Computed values

Compound, Symmetry, Functional, Remark, E_f [eV/atom], expt.
orthorhombic Al3 N9 O1 Si5, Pbcm, SevenNet-0 (machine-learned potential), -, -1.14, -
rhombohedral Hf2 N4 Sc3, R-3m, r²SCAN, -, -1.88, -
tetragonal Cd1 Pb2 Te3, I4/mmm, LDA, doubtful: it includes the strain energy of another functional's geometry, -0.28, -
trigonal Ba2 Ca1 S3, P-3m1, WC, -, -2.29, -
tetragonal As1 La2 N1, P4/nmm, GGA-PBEsol, -, -1.41, -
TiSe, Pnma, r²SCAN, -, -1.27, "TiSe (phase not stated): formation enthalpy = -222 kJ/mol (298.15 K, provisional value, uncertainty 42 kJ/mol, phase homogeneity range uncertain, calorimetry)"
hexagonal As1 Sc1, P6_3/mmc, RPA@r²SCAN, -, -1.42, As1 Sc1 (Fm-3m): formation enthalpy = -268 kJ/mol (298 K)
tetragonal Rh3 Ta1, I4/mmm, r²SCAN, -, -0.59, -